TaCl5 adsorbed on a full inhibitor layer of aniline (bound by aniline → C6H6N* + ½ H2; 2.6 per nm²) on bare Mo(110) (1.54 nm² cell) was studied in rev-vdW-DF2//r2SCAN+rVV10 (remark: not checked against measurements), where its adsorption energy for molecular (undissociated) adsorption, negative if favourable equals -0.87 eV.

Trichloro(cyclopentadienyl)hafnium adsorbed on amorphous Al$_{2}$O$_{3}$ with 7.2 OH per 100 Å² of surface (surface cell area 1.11 nm²) was studied in r2SCAN+rVV10 (remark: not checked against measurements; includes a surface proton's move; one patch of a glass that a learned potential made; the slab has a lower form), where its adsorption energy for molecular (undissociated) adsorption, negative if favourable equals -1.87 eV.

Within r2SCAN+rVV10, bis(ethylcyclopentadienyl)ruthenium adsorbed on a full inhibitor layer of (dimethylamino)trimethylsilane (bound by SiMe3(NMe2) + H* → SiC3H9* + C2H7N; 2.5 per nm²) on amorphous HfO$_{2}$ with 6.7 OH per 100 Å² of surface (surface cell area 1.19 nm²) (remark: not checked against measurements; one patch of a glass that a learned potential made) is found to have an adsorption energy for molecular (undissociated) adsorption, negative if favourable of -0.89 eV.

Within HSE06-D3(BJ)//r2SCAN+rVV10, H2 adsorbed on amorphous Ta2O5 with 4.7 OH per nm², carrying the product of Mo(CO)6 → Mo(CO)5* + CO (1.27 nm² cell) (remark: not checked against measurements; one patch of a glass that a learned potential made; the slab has a lower form) is found to have an adsorption energy for molecular (undissociated) adsorption, negative if favourable of -0.14 eV.

H2 adsorbed on a full inhibitor layer of methanesulfonic acid (bound by MeSO3H + OH* → CH3SO3* + H2O; 3.4 per nm²) on amorphous SiO$_{2}$ with 4.1 OH per 100 Å² of surface (surface cell area 1.45 nm²) was studied in optB88-vdW//r2SCAN+rVV10 (remark: r2SCAN+rVV10 missed its lab check on layers' densities and losses; one patch of a glass that a learned potential made; the slab has a lower form), where its adsorption energy for molecular (undissociated) adsorption, negative if favourable equals -0.16 eV.

Bis(cyclopentadienyl)ruthenium adsorbed on hydroxylated monoclinic ZrO2(-111), with 4.5 bridging OH per nm² (1.33 nm² cell) was studied in HSE06-D3(BJ)//r2SCAN+rVV10 (remark: not checked against measurements), where its adsorption energy for molecular (undissociated) adsorption, negative if favourable equals -1.07 eV.

Tricarbonyl(trimethylenemethane)ruthenium adsorbed on a full inhibitor layer of butanethiol (bound by BuSH → C4H9* + S* + ½ H2; 2.7 per nm²) on clean W(110) (surface cell area 1.48 nm²) was studied in r2SCAN+rVV10 (remark: not checked against measurements), where its adsorption energy for molecular (undissociated) adsorption, negative if favourable equals -0.60 eV.

Within ωB97M-V//r2SCAN+rVV10, aniline adsorbed on β-Si3N4(0001) with 6.0 Cl and 6.0 NH per nm² (1.50 nm² cell) (remark: not checked against measurements) is found to have an adsorption energy for molecular (undissociated) adsorption, negative if favourable of -0.46 eV.

Bis(cyclopentadienyl)cobalt adsorbed on TiN(111), with a full layer of O in the places of the next N, and H on one O in three (0.93 nm² cell) was studied in optB88-vdW//r2SCAN+rVV10 (remark: not checked against measurements), where its adsorption energy for molecular (undissociated) adsorption, negative if favourable equals -1.08 eV.

Bis(cyclopentadienyl)cobalt adsorbed on clean Co(0001) (surface cell area 0.84 nm²) was studied in r2SCAN+rVV10 (remark: crowded by its periodic images; the adsorbed molecule has a nearly broken bond), where its adsorption energy for molecular (undissociated) adsorption, negative if favourable equals -1.87 eV.

Within optB88-vdW//r2SCAN+rVV10, (cyclopentadienyl)tris(dimethylamido)hafnium adsorbed on a full inhibitor layer of trichloro(propyl)silane (bound by Si(nPr)Cl3 → SiC3H7Cl2* + Cl*; 2.0 per nm²), less one molecule per cell, on bare Cu(111) (1.48 nm² cell) (remark: not checked against measurements; the inhibitors move aside, over an unknown barrier) is found to have an adsorption energy for molecular (undissociated) adsorption, negative if favourable of -1.68 eV.

Tetrakis(ethylmethylamido)hafnium adsorbed on a full inhibitor layer of aniline (bound by aniline → C6H6N* + ½ H2; 1.9 per nm²), less one molecule per cell, on clean Ru(0001) (surface cell area 1.57 nm²) was studied in optB88-vdW//r2SCAN+rVV10 (remark: not checked against measurements), where its adsorption energy for molecular (undissociated) adsorption, negative if favourable equals -2.41 eV.

MoCl5 adsorbed on a full inhibitor layer of bis(dimethylamino)dimethylsilane (bound by SiMe2(NMe2)2 + H* → SiC4H12N* + C2H7N; 1.4 per nm²), less one molecule per cell, on Cu$_{2}$O(100) with 5.6 bridging OH/nm² (model of native copper oxide) (surface cell area 1.43 nm²) was studied in HSE06-D3(BJ)//r2SCAN+rVV10 (remark: not checked against measurements; its electronic state is in doubt), where its adsorption energy for molecular (undissociated) adsorption, negative if favourable equals -2.88 eV.